Computed values

PBEsol gives ordered In0.5Al0.5Sb (space group R3m, rhombohedral) (+1.5% biaxial strain in the (0001) plane) a CBM effective mass of 0.03 m_0.
PBEsol gives NaLaFeTaO6 (space group F-43m, cubic) (remark: doubtful) a degree of spin polarisation around EF of 4.67 %.